Simulation summary

1T-HfS2 (P-3m1), at 4 GPa
functional: evGW0@PBEsol
calculated minimum vertical band gap: 2.738 eV

magnesium titanium oxide (MgTi₂O₅) (Cmcm, orthorhombic), on the lattice of MgHf2O5
functional: HSE06
calculated minimum vertical band gap: 4.130 eV
experiment: unstrained MgTi2O5 (Cmcm): band gap 3.6 eV (298 K)

copper zinc bromide (Cu₂ZnBr₄) (P4̄2m, tetragonal)
functional: DD-RSH-CAM
calculated minimum vertical band gap: 4.527 eV

ordered In₀.₂₅Al₀.₇₅Sb (R3m, rhombohedral)
functional: HSE06
calculated minimum vertical band gap: 1.445 eV

Ga2Al2AsSb3 (Cm), on the lattice of Ga2Al2PSb3
functional: LDA
calculated minimum vertical band gap: 0.581 eV

half-Heusler TiIrAs (F-43m)
functional: HSE06
calculated minimum vertical band gap: 1.574 eV

ZrSSe (P2₁/m, monoclinic), +1.5% biaxial strain in the (100) plane
functional: DD-r2SCANH
calculated minimum vertical band gap: 1.861 eV

zinc aluminum tin nitride (ZnAl₆SnN₈) (P4̄2m, tetragonal)
functional: HISS
calculated minimum vertical band gap: 4.256 eV

Zn₂Ge₂P₂SbAs (P1, triclinic)
functional: DD-RSH-CAM+SOC
calculated minimum vertical band gap: 1.103 eV

CdZn₇Se₂Te₆ (Pmm2, orthorhombic), +1.6% biaxial strain in the (010) plane, other dimensions held
functional: optB88-vdW
calculated minimum vertical band gap: 0.833 eV

MgCu2GeSe4 (I-42m), +3% uniaxial strain along [001], other dimensions held
functional: MVS
calculated minimum vertical band gap: 0.879 eV

KNa2Au3SbP (R3m)
functional: r2SCAN
calculated minimum vertical band gap: 0.690 eV